When Sc12HfAl3 (P4/mmm, No. 123) is calculated with DFT-r2SCAN, the states at Fermi level with spin-orbit coupling is 0.78 per eV per atom and the cohesive energy with spin-orbit coupling is 4.22 eV/atom.
When MnFeTe2 (P-4m2, No. 115) is calculated with r²SCAN+rVV10, the mean Bader charge (Mn) is 0.81 e, the mean Bader charge (Fe) is 0.56 e and the mean Bader charge (Te) is -0.68 e.
We ran DFT-r2SCAN on 119Sn Mössbauer spectroscopy of LiPd2Sn (Fm-3m, No. 225) and found that its isomer shift against CaSnO3 or SnO2 (Sn) is 1.46 mm/s and its quadrupole splitting (Sn) is 0.00 mm/s.
We ran DFT-r2SCAN on CaCu3Al5 (Cmcm) and found that its unscreened plasma energy of free electrons is 4.49 eV, its least unscreened plasma energy over polarisations is 3.76 eV, its lowest plasmon is 14.31 eV, its plasmonic quality −ε1/ε2 at 633 nm is 0.15, its sunlight absorbed by an opaque piece is 35 % and its daylight through a 10 nm film is 17 %.